DFT results

a-InGaO (In:Ga = 1:5), Ga atom (bonded to 4 O at 1.80 to 1.88 Å) (the lower in coupling of 2 such), defect-free quenched configuration #1 by r2SCAN with semicore states (remark: such values missed their lab check; a learned potential made the glass) => C_Q(⁷¹Ga) -18.5 MHz
amorphous In-Ga-Zn-O (In:Ga:Zn = 1:1:2), In atom (neighbours O at 2.14, 2.16, 2.17, 2.23, 2.28 and 2.31 Å; nearest metal Zn at 2.79 Å; 3.24 Å from the defect) at interstitial H (charge +1; as a hydroxyl; nearest metals Zn at 2.3 Å, Ga at 2.4 Å, Ga at 2.7 Å, Zn at 2.9 Å and Zn at 3.1 Å) by HSE06 on r2SCAN geometries (remark: such values missed their lab check, which had only other elements; a learned potential made the glass; includes a lasting rearrangement of the glass) => ¹¹⁵In nuclear quadrupole coupling constant (C_Q) -119 MHz, EFG asymmetry parameter η 0.67
β-Si$_3$N$_4$ in P6$_3$/m, No. 176, titanium–hydrogen complex (Ti$_{\mathrm{Si}}$–H$_{\mathrm{i}}$), charge 0, Cs symmetry, local vibrational mode: the 2nd highest of 3, a bend or wag of H across its bond to N by r²SCAN (remark: may lie within the host's longitudinal optical band) => Δω$_{harm}$ (¹⁴N → ¹⁵N at an N site 1.03 Å from the defect H) -5.1 cm^-1
the reaction CH3CCH* → CH3C* + CH* on Si-terminated Mo3Si(110) by optB88-vdW//rev-vdW-DF2 (remark: the same calculation in rev-vdW-DF2 missed its lab check) => activation barrier relative to the adsorbed reactant 1.11 eV, E$_{TS}$ − E(gas-phase reactant) -1.03 eV
gas-phase ion-pair formation e⁻ + ZrCl(OMe)3 → ZrCl(OMe)2⁺ + OCH3⁻ + e⁻ by ωB97M-V//ωB97X-D3(BJ) (remark: not checked against measurements) => thermodynamic energy threshold E$_{thr}$ at 0 K 9.87 eV
bare GaN(10-10) surface, surface Ga atom (bonded to 4 N, and to Mo of the adsorbate; 1.2 Å below the adsorbate-free surface's top heavy atom) beside the adsorbed product of the step MoO2Cl2 → MoO2Cl* + Cl*, coverage 1.01 × 10¹⁴ cm⁻² by PBEsol ΔSCF on r2SCAN+rVV10 geometries (remark: its lab check passed, but had no case like this; the product may have lower forms) => Ga 2p3/2 chemical shift referenced to the substrate's own Ga 2p3/2 line 0.49 eV
reaction 3 Ni2Si(s) + Ni(PF3)4(g) → 1/3 Ni5P4(s) + 8/3 Ni2P(s) + 3 SiF4(g) by optB88-vdW//rev-vdW-DF2 (remark: this method missed its lab check, putting depositions too far uphill) => ΔE$_{el}$ for the reaction -8.86 eV, Δ$_r$G at 200 °C, p$_i$ = 1 bar for every gas -10.22 eV, Δ$_r$G at 300 °C, p$_i$ = 1 bar for every gas -10.47 eV, Δ$_r$G at 400 °C, p$_i$ = 1 bar for every gas -10.72 eV
gaseous BMe2(NEt2)⁺, doublet, cation of: (diethylamino)dimethylborane by ωB97X-D3(BJ) => center–ligand internuclear distance R(B–C) 1.557 angstrom, B–N distance 1.507 angstrom, angle C-B-C 126 °, smallest C–B–N bond angle 116 °, largest C–B–N bond angle 118 °
gas-phase reaction Zn(N(CH3)2)(C2H5) → ZnH(N(CH3)2) + C2H4 by ωB97M(2)//PBE0-D3(BJ) (remark: the same calculation in ωB97M-V missed its lab check on main-group barriers) => ΔH‡(298 K), single step 202.1 kJ mol⁻¹
Ga vacancy near the interface of Al2O3 on GaN(0001), 6.1 Å into GaN from interface 1, Ga-polarity (0001) face of GaN touching Al$_2$O$_3$, 4 bonds to N by TASK (remark: one site in one model; a metastable level in HSE06; the defect moves or rebonds away from this site; not converged with the cell's size; the same calculation in HSE06 missed its lab check) => +3/0 CTL relative to the GaN VBM 0.20 eV
amorphous InGaZnO4 (cooled at 270 K/ps), 15 O atoms (those within 4 Å of the defect) at an O vacancy holding one H (charge +1; as H on metal; the missing O was bonded to 1 In and 3 Zn; nearest metals Zn at 1.9 Å, Zn at 1.9 Å, Zn at 2.3 Å, In at 2.4 Å and Ga at 3.6 Å) by r²SCAN (remark: not checked against measurements; a learned potential made the glass; without the cell's charged background, about 0.2 eV higher per unit of positive charge) => average defect-induced change in the initial-state O 1s binding energy of the same atoms 0.20 eV
an O vacancy holding one H in amorphous In-Ga oxide (In:Ga = 1:2), charge +1, with H bonded to Ga at 1.54 Å, Ga at 2.11 Å, and 2.37 Å from the nearest O by r²SCAN (remark: a learned potential made the glass; this method's wavenumbers just missed their lab check) => ω$_{max}$ of H (harmonic) 2006 cm^-1, Bader charge on H -0.43 e
the reaction SiH4* + Br* → SiH3* + HBr* on Mo(110) by rev-vdW-DF2 (remark: not checked against measurements) => reaction energy for separately adsorbed reactants and products 2.19 eV
the gas-phase dissociation Lu(OH) → Lu + OH by B2GP-PLYP-D3(BJ)//ωB97X-D3(BJ) (remark: not checked against measurements; an atom's spin-orbit lowering may be too small) => BDE at 0 K 6.11 eV
amorphous SiO$_2$ with 4.1 Si-CH$_3$ groups/nm², C atom (in a molecule with no bond to the surface; bonded to H, C and N; 1.4 Å below the adsorbate-free surface's top heavy atom) of intact adsorbed imidazole, coverage 0.69 × 10¹⁴ cm⁻² by PBEsol ΔSCF on r2SCAN+rVV10 geometries (remark: its lab check passed, but had no case like this; one small patch, and a learned potential made the glass) => C 1s XPS binding energy referred to the vacuum level of the surface before adsorption and calibrated to a single measured peak 289.89 eV
NiGe$_2$ in Cmce, No. 64, crystal structure from r²SCAN, lattice constants ordered c < b < a by GGA-PBEsol => ballistic conductance per unit area across the (001) plane 0.657 ×10¹⁵ S/m², ballistic conductance per unit area across the (100) plane 0.392 ×10¹⁵ S/m², ballistic conductance per unit area across the (010) plane 0.654 ×10¹⁵ S/m², ballistic conductance per unit area across the (110) plane 0.630 ×10¹⁵ S/m², ballistic conductance per unit area across the (101) plane 0.637 ×10¹⁵ S/m², ballistic conductance per unit area across the (011) plane 0.691 ×10¹⁵ S/m²